Compound  Case  Theory  Remark  Result
initially clean amorphous Al₂O₃ after adsorption of 0.9 HBr/nm²  periodic surface cell, 1.11 nm² in area  r2SCAN+rVV10  a rebuilt layer, which a real surface needn't reach; from a provisional projection; one patch of a glass that a learned potential made  mean ICOHP of the intact back bonds to O before the modification (surface Al bonded to 1 Br of the added atoms) -6.67 eV; mean ICOHP of the intact back bonds to O after the modification (surface Al bonded to 1 Br of the added atoms) -5.69 eV
initially bare rutile SnO2(110), after replacing 4.7 O per nm² by S  periodic surface cell, 1.29 nm² in area  r2SCAN+rVV10  from a provisional projection; sensitive to the slab's thickness  mean ICOHP of the intact back bonds to O before the modification (surface Sn bonded to 1 S of the added atoms) -4.31 eV; mean ICOHP of the intact back bonds to O after the modification (surface Sn bonded to 1 S of the added atoms) -4.37 eV
initially bare bixbyite In2O3(111), after adsorbing 10.1 HCl per nm²  1.78 nm² cell  r2SCAN+rVV10  a rebuilt layer, which a real surface needn't reach; from a provisional projection  mean ICOHP of the intact back bonds to O before the modification (lifted surface In bonded to 4 Cl of the added atoms) -3.17 eV; mean ICOHP of the intact back bonds to O after the modification (lifted surface In bonded to 4 Cl of the added atoms) -3.30 eV
initially clean bixbyite Y₂O₃(111) after adsorption of 9.3 HCl/nm²  periodic surface cell, 1.94 nm² in area  r2SCAN+rVV10  a rebuilt layer, which a real surface needn't reach; from a provisional projection  mean ICOHP of the intact back bonds to O before the modification (lifted surface Y bonded to 3 Cl of the added atoms) -4.37 eV; mean ICOHP of the intact back bonds to O after the modification (lifted surface Y bonded to 3 Cl of the added atoms) -2.74 eV
HCl-dosed m-WO₃(001), initially clean, at an uptake of 1.8 HCl nm⁻²  periodic surface cell, 1.08 nm² in area  r2SCAN+rVV10  from a provisional projection  mean ICOHP of the intact back bonds to O before the modification (surface W bonded to 1 Cl of the added atoms) -6.62 eV; mean ICOHP of the intact back bonds to O after the modification (surface W bonded to 1 Cl of the added atoms) -6.86 eV
a rearranged form of hydroxylated tetragonal SrTiO3(001), SrO-ended, with OH that bridge two Sr and lattice OH, after replacing 0.8 OH per nm² by Br  1.21 nm² cell  r2SCAN+rVV10  from a provisional projection  mean ICOHP of the intact back bonds to O before the modification (surface Sr bonded to 1 Br of the added atoms) -0.72 eV; mean ICOHP of the intact back bonds to O after the modification (surface Sr bonded to 1 Br of the added atoms) -0.74 eV
fluorinated TiO₂(anatase)(001), 4.7 terminal F per nm², with 4.7 O per nm² replaced by 2 F each  periodic surface cell, 1.28 nm² in area  r2SCAN+rVV10  a rebuilt layer, which a real surface needn't reach; from a provisional projection  mean ICOHP of the intact back bonds to O before the modification (surface Ti bonded to 1 F of the added atoms) -4.25 eV; mean ICOHP of the intact back bonds to O after the modification (surface Ti bonded to 1 F of the added atoms) -4.39 eV